According to TASK, H interstitial near the m-HfO$_{2}$(001)/a-SiO$_{2}$ interface (host a-SiO$_{2}$, depth from interface 1: 1.5 Å, bonded neighbors: 1 O at q = +1, 1 Si at q = -1) (remark: one site in one model; shallow levels aren't counted) has a thermodynamically stable charge state at E$_{F}$ = E$_{VBM}$ of monoclinic HfO$_{2}$ of 1 e and a most stable charge state with the Fermi level at the conduction-band minimum of monoclinic HfO$_{2}$ of -1 e.